Simulation summary

NF3/α-quartz SiO2(0001), geminal silanol density 9.7 nm⁻², coverage 0.70 per nm², intact by r2SCAN+rVV10 => Q_Bader(adsorbate), net -0.01 e, adsorption-induced vacuum level shift 0.02 eV
SiH2OH/Ru(10-11) by rev-vdW-DF2 (remark: some starts fell apart, so it may be short-lived) => adsorbate net charge from Bader charge analysis 0.22 e, work function shift on adsorption at 1 adsorbate per 0.93 nm² -0.26 eV, highest harmonic vibrational frequency of the adsorbate 3718 cm^-1
AlF2 adsorbed on Rh(111) by rev-vdW-DF2 => adsorbate net charge from Bader charge analysis 0.56 e, work function shift on adsorption at 1 adsorbate per 1.01 nm² 0.69 eV, highest harmonic vibrational frequency of the adsorbate 823 cm^-1
MoCpN(CO) adsorbed on Mo(110) by rev-vdW-DF2 => adsorbate net charge from Bader charge analysis -1.84 e, work function shift on adsorption at 1 adsorbate per 1.12 nm² -0.62 eV, highest harmonic vibrational frequency of the adsorbate 3157 cm^-1